First-principles data

| Formula | Symmetry | System | Theory | Mean atomic volume [Å³/atom] |
|---|---|---|---|---|
| LiF2H | R-3m, No. 166 | under biaxial strain of +4.5% in the (11-20) plane | LDA | 8.5 |